Calculations on the (100) tetragonal Mo₄Ta₅ surface [I4/mmm] (film 9.6 angstroms in thickness) with r2SCAN+SOC yield a DOS within ~0.2 eV of E_F of 0.900 states/eV per atom. Calculations on cubic In₂Ni₆N [Fm3̄m] with DFT (LDA) yield a DOS within ~0.2 eV of E_F of 0.692 states/eV per atom. With DFT (r2SCAN), we obtain for the (100) orthorhombic YB₂C surface [Pbam] (film 6.7 angstroms in thickness) a DOS within ~0.2 eV of E_F of 0.150 states/eV per atom. Calculations on the (110) monoclinic Ag₄SbSe₄ surface [C2/m] (film 14.7 angstroms in thickness) with DFT (PBEsol) yield a DOS within ~0.2 eV of E_F of 0.349 states/eV per atom. Calculations on the (112̄0) rhombohedral In₂Mg₂Ca₂Ba surface [R3̄m] (film 12.7 angstroms in thickness) with r2SCAN+D4 yield a DOS within ~0.2 eV of E_F of 0.717 states/eV per atom. With r2SCAN+SOC, we obtain for Pd2CuIn4 [R-3m] a DOS within ~0.2 eV of E_F of 0.404 states/eV per atom. With DFT (LDA), we obtain for rhombohedral CoIr₂Ti₄ [R3̄m] a DOS within ~0.2 eV of E_F of 0.981 states/eV per atom, a spin polarisation near the Fermi level of 13.44 % and a highest spin moment of any atom of 0.305 μ_B. With DFT (PBEsol), we obtain for the (11-20) surface of Ca2Ni3CuSi2 [P3m1] (6.0 Å film) a DOS within ~0.2 eV of E_F of 0.619 states/eV per atom. With SG4, we obtain for the (010) monoclinic Zn₂Au₂Pd₅ surface [C2/m] (film 4.0 angstroms in thickness) a DOS within ~0.2 eV of E_F of 0.588 states/eV per atom. Calculations on the (110) cubic PtRhFeMg surface [F4̄3m] (film 4.3 angstroms in thickness) with DFT (r2SCAN) yield a DOS within ~0.2 eV of E_F of 0.557 states/eV per atom, a spin polarisation near the Fermi level of -46.73 % and a highest spin moment of any atom of 3.460 μ_B. Calculations on the (11-20) surface of Ta2VC2 [R-3m] (4.6 Å film) with DFT (PBEsol) yield a DOS within ~0.2 eV of E_F of 0.798 states/eV per atom. Calculations on orthorhombic Al₂IrLa [Cmcm] with optB88-vdW yield a DOS within ~0.2 eV of E_F of 0.703 states/eV per atom. With BLYP, we obtain for the (001) surface of Rh2WO6 [P42/mnm] (18.0 Å film) a DOS within ~0.2 eV of E_F of 0.395 states/eV per atom. With r2SCAN+SOC, we obtain for the (001) tetragonal TiZrSi surface [I4/mmm] (film 7.3 angstroms in thickness) a DOS within ~0.2 eV of E_F of 1.113 states/eV per atom. With r2SCAN+rVV10, we obtain for the (100) tetragonal SnNi₂La₂ surface [P4/mbm] (film 7.5 angstroms in thickness) (remark: doubtful) a DOS within ~0.2 eV of E_F of 0.716 states/eV per atom. With mBEEF, we obtain for the (100) tetragonal SnPd₇Ge₂ surface [I4/mmm] (film 8.0 angstroms in thickness) a DOS within ~0.2 eV of E_F of 0.432 states/eV per atom. With r2SCAN+D3(BJ), we obtain for the (110) surface of rock-salt ScSe [Fm-3m] (9.5 Å film) a DOS within ~0.2 eV of E_F of 0.730 states/eV per atom. With r2SCAN+D3(BJ)-ATM, we obtain for the (10-10) surface of Ru3CuAl2 [P-3m1] (7.3 Å film) a DOS within ~0.2 eV of E_F of 0.678 states/eV per atom. With EV93, we obtain for the (112̄0) rhombohedral Sn₆Cu₅Au surface [R3̄] (film 10.8 angstroms in thickness) a DOS within ~0.2 eV of E_F of 0.424 states/eV per atom. With HSEsol, we obtain for the (110) surface of MnFePtNi3 [P4mm] (3.7 Å film) a DOS within ~0.2 eV of E_F of 0.249 states/eV per atom, a spin polarisation near the Fermi level of -9.12 % and a highest spin moment of any atom of 4.201 μ_B. With DFT (PBEsol), we obtain for the (001) monoclinic Al₂Cu₃Au₂ surface [C2/m] (film 12.6 angstroms in thickness) a DOS within ~0.2 eV of E_F of 0.372 states/eV per atom. With hybrid DFT (HSE06), we obtain for the (100) orthorhombic La₃B₄ surface [Immm] (film 4.8 angstroms in thickness) a DOS within ~0.2 eV of E_F of 0.377 states/eV per atom. Calculations on tetragonal Pt₄W [I4/m] with r2SCAN+D3(BJ)-ATM+SOC yield a DOS within ~0.2 eV of E_F of 0.753 states/eV per atom. Calculations on the (100) surface of Ir3Cu4Al3 [P2/m] (5.6 Å film) with DFT (r2SCAN) yield a DOS within ~0.2 eV of E_F of 0.469 states/eV per atom.